Calculations on a sheet of Ga4N3Cl3 [Cm] (2 layers) with LDA (remark: doubtful) yield an electron affinity of 5.6 eV.